First-principles data

α-cristobalite SiO2(101) with 4.9 single silanols per nm², O atom (in C6H19BHfN3O2; bonded to H and B; accepting an H bond from O) of the adsorbed product of the step B-O-H* + Hf(NMe2)4 → B-O-Hf(NMe2)3* + HNMe2 (earlier: BCl3 binds at O-H and loses Cl as HCl, then H2O replaces the grafted group's Cl with OH, releasing HCl (twice)), coverage 0.61 per nm²; PBEsol ΔSCF on r2SCAN+rVV10 geometries (remark: its lab check passed, but had no case like this; the product may have lower forms); EB(O 1s) (adsorbate-free surface E_vac = 0, calibrated to one experimental line) 538.82 eV; XPS chemical shift of O 1s from the substrate component 0.88 eV
bare (100) face of TiN, O atom (in C8H10O2Ru; bonded to C, and to Ti of the surface; O-C 1.19 Å, O-surface Ti 2.24 Å) of the adsorbed product of the step Ru(dmbd)(CO)3 → Ru(dmbd)(CO)2* + CO* (dmbd = 2,3-dimethylbutadiene), adsorbate coverage of 0.86 per nm²; RPBE ΔSCF on r2SCAN+rVV10 geometries (remark: its lab check passed, but had no case like this; the product may have lower forms); O 1s core-level binding energy relative to EF (calibrated against one experimental peak) 532.83 eV
bare (110)-oriented tungsten surface, O atom (in C6H15O3Si; bonded to C and Si, and to W of the surface; one of 2 alike) of reacted Si(OEt)4 (split into C6H15O3Si (on W) and C2H5O (on W)), adsorbate coverage of 0.88 per nm²; PBEsol ΔSCF on r2SCAN+rVV10 geometries (remark: its lab check passed, but had no case like this; other products may be lower); O 1s core-level binding energy relative to EF (calibrated against one experimental peak) 532.35 eV
bare (111)-oriented iridium surface, O atom (bonded to H and C, and to Ir of the surface) of intact adsorbed CF3COOH, adsorbate coverage of 0.98 per nm²; r2SCAN ΔSCF on r2SCAN+rVV10 geometries (remark: its lab check passed, but had no case like this); O 1s core-level binding energy relative to EF (calibrated against one experimental peak) 532.25 eV
hydroxyl-covered monoclinic HfO2(-111) with OH densities of 2.3 nm⁻² (terminal) and 2.3 nm⁻² (bridging), surface O atom (bonded to Hf, and to Hf of the adsorbate; accepting an H bond from O; level with the adsorbate-free surface's top heavy atom) beside the adsorbed product of the step O-H* + Hf(OMe)4 → O-Hf(OMe)3* + MeOH, adsorbate coverage of 0.76 per nm²; r2SCAN ΔSCF on r2SCAN+rVV10 geometries (remark: its lab check passed, but had no case like this; the product may have lower forms); EB(O 1s) (adsorbate-free surface E_vac = 0, calibrated to one experimental line) 535.02 eV; XPS chemical shift of O 1s from the substrate component -0.18 eV; ΔBE_initial(O 1s) vs. substrate peak -0.30 eV; final-state term of ΔEB(O 1s) relative to the substrate peak 0.12 eV
hydroxyl-terminated α-Al2O3(0001) at a bridging OH coverage of 15.3 nm⁻², surface O atom (bonded to 2 Al, and to Si of the adsorbate; 0.1 Å above the adsorbate-free surface's top heavy atom; one of 2 alike) beside the adsorbed product of the step O-H* + O-SiMe2(NMe2)* → (O)2SiMe2* + HNMe2 (earlier: SiMe2(NMe2)2 binds at O-H and loses NMe2 as HNMe2), adsorbate coverage of 0.73 per nm²; HSE06 ΔSCF on r2SCAN+rVV10 geometries (remark: its lab check passed, but had no case like this; the product may have lower forms); EB(O 1s) (adsorbate-free surface E_vac = 0, calibrated to one experimental line) 534.63 eV; XPS chemical shift of O 1s from the substrate component 0.47 eV
a-InGaZnO4 functionalized with OH at 6.9 groups/nm², surface O atom (bonded to H and Ga, and to Si of the adsorbate; donating an H bond to O; 0.4 Å above the adsorbate-free surface's top heavy atom) beside intact adsorbed SiH2Cl2, adsorbate coverage of 0.86 per nm²; r2SCAN ΔSCF on r2SCAN+rVV10 geometries (remark: its lab check passed, but had no case like this; one small patch, and a learned potential made the glass; the surface is metastable, as it has a lower form; at best metastable, as a reacted form is lower); EB(O 1s) (adsorbate-free surface E_vac = 0, calibrated to one experimental line) 537.56 eV; XPS chemical shift of O 1s from the substrate component 3.02 eV; ΔBE_initial(O 1s) vs. substrate peak 1.72 eV; final-state term of ΔEB(O 1s) relative to the substrate peak 1.30 eV
a-HfO2 between two TiN(001) contacts (5.2 extra O/nm²), O atom (bonded to 1 H at 0.97 Å, 1 Ti at 2.00 Å and 1 Hf at 2.39 Å; bonded to the added H; 2.1 Å into the amorphous HfO2 from the electrode's outer plane) at interstitial H (2.4 Å into the amorphous HfO2 from the electrode's outer plane) in a stack; r2SCAN ΔSCF (remark: atoms' shifts narrowly missed their lab check; one small model of the interface; the stack has a lower, rebuilt form; the oxide's binding energies are probably too high); O 1s core-level binding energy referenced to EF and calibrated against one experimental peak 531.16 eV
hydroxylated monoclinic ZrO2(-111) surface (4.5 bridging OH/nm²), surface O atom (bonded to 3 Zr, and to Hf of the adsorbate; 0.7 Å below the adsorbate-free surface's top heavy atom) beside intact adsorbed HfCl4, adsorbate coverage of 0.75 per nm²; PBEsol ΔSCF on r2SCAN+rVV10 geometries (remark: its lab check passed, but had no case like this; a bond of the surface opens); EB(O 1s) (adsorbate-free surface E_vac = 0, calibrated to one experimental line) 535.09 eV; XPS chemical shift of O 1s from the substrate component 0.26 eV
Ru(0001) with one hcp-bound O atom per four top-layer Ru atoms (2×2 periodicity), surface O atom (bonded to Ru, and to Si of the adsorbate; 0.8 Å above the adsorbate-free surface's top heavy atom) beside reacted SiH3Cl (split into ClHSi (on O and Ru) and 2 × H (on Ru)), adsorbate coverage of 0.99 per nm²; PBEsol ΔSCF on r2SCAN+rVV10 geometries (remark: its lab check passed, but had no case like this; other products may be lower); O 1s core-level binding energy relative to EF (calibrated against one experimental peak) 529.48 eV
Mo(110)-(2×1) with 0.5 ML of O in threefold hollow sites, O atom (bonded to C) of intact adsorbed CO, adsorbate coverage of 0.89 per nm²; r2SCAN ΔSCF on r2SCAN+rVV10 geometries; O 1s core-level binding energy relative to EF (calibrated against one experimental peak) 531.36 eV
amorphous Al2O3 sandwiched between two W(110) electrodes, O atom (bonded to 2 Al at 1.81 Å and 1 W at 2.12 Å; 2.1 Å into the amorphous Al2O3 from the electrode's outer plane) in a stack; PBEsol ΔSCF on r2SCAN geometries (remark: atoms' shifts narrowly missed their lab check; one small model of the interface; the stack has a lower, rebuilt form; the oxide's binding energies are probably too high); O 1s core-level binding energy referenced to EF and calibrated against one experimental peak 530.64 eV